Computed values

Compound	Symmetry	System	measured	Theory	Remark	Formation energy [eV atom⁻¹]
V4InC3	P63/mmc	-	-	TPSS	doubtful: it includes the strain energy of another functional's geometry	-0.5
ZrPtGe	F-43m	-	-	DFT (PBE)	-	-1.0
Pb$_{6}$C$_{5}$Ge	Pmm2, orthorhombic	-	-	PET-OMAD-S (machine-learned potential)	-	1.3
MoSSe	P6$_{3}$mc, hexagonal	-	-	PBE+D3(BJ)	-	-0.8
AuAlO$_{2}$	R$\bar{3}$m, rhombohedral	initial structure: R$\bar{3}$m	-	AM05	doubtful: it includes the strain energy of another functional's geometry	-1.9
Co$_{2}$ZrSnH$_{6}$	Amm2, orthorhombic	ferromagnetically ordered	-	DFT-LDA	doubtful: it includes the strain energy of another functional's geometry	-0.3
PdNi$_{7}$Ge$_{7}$Si	Pm, monoclinic	-	-	DFT (PBEsol)	doubtful: it includes the strain energy of another functional's geometry	-0.4
NaLuPd$_{6}$O$_{8}$	Pm$\bar{3}$, cubic	-	-	SevenNet-l3i5 (machine-learned potential)	-	-1.1
ordered Ba$_{0.5}$Ca$_{0.5}$WS$_{3}$	P4/mmm, tetragonal	-	-	DFT (PBEsol)	-	-0.9
VN	P6$_{3}$/mmc, hexagonal	-	VN (Fm-3m): formation enthalpy -217.2 kJ/mol, or -1.126 eV/atom (298 K)	PET-OMat-S (machine-learned potential)	-	-1.1
Cs4Ge3S3	Fmm2	-	-	SCAN	doubtful: it includes the strain energy of another functional's geometry	-0.7
TaVO$_{4}$	Cmmm, orthorhombic	-	-	DFT (PBE)	doubtful: it includes the strain energy of another functional's geometry	-2.7
ordered K$_{0.5}$Na$_{0.5}$Co$_{2}$Se$_{2}$	C2/m, monoclinic	-	-	DFT (r2SCAN)	doubtful: it includes the strain energy of another functional's geometry	-0.5
PbSn	Pm$\bar{3}$m, cubic	-	-	DFT-LDA	-	0.0
BaAl2HfO6	Imm2	-	-	DFT-LDA	doubtful: it includes the strain energy of another functional's geometry	-3.4
SnZrS2Se2	-	sheet	-	DFT (PBEsol)	-	-0.8
Tl3BrI2	P4/mmm	-	-	DFT-LDA	-	-0.9
CoPtNi$_{2}$Si$_{4}$	Pm, monoclinic	-	-	DFT (PBE)	-	-0.6
SnWS$_{2}$Te$_{2}$	P3m1, trigonal	-	-	rev-vdW-DF2	-	-0.3
LiNa$_{2}$SbI$_{6}$	P4/m, tetragonal	-	-	DFT (r2SCAN)	doubtful: it includes the strain energy of another functional's geometry	-1.0
Fe$_{2}$RuNiB$_{2}$	Fmm2, orthorhombic	-	-	revPBE	doubtful: it includes the strain energy of another functional's geometry	-0.2
ZnO	P4$_{2}$/mnm, tetragonal	-	ZnO (hexagonal, P63mc): formation enthalpy -350.5 kJ/mol, or -1.816 eV/atom (298 K)	PBE+D3(BJ)	-	-1.4
VNbO$_{4}$	P2$_{1}$/c, monoclinic	-	-	DFT (PBE)	-	-2.3
Sr$_{2}$RuO$_{4}$	Fmmm, orthorhombic	-	-	DFT (PBEsol)	doubtful: it relaxed to a cell whose proportions differ from the given one's by over 8%	-2.2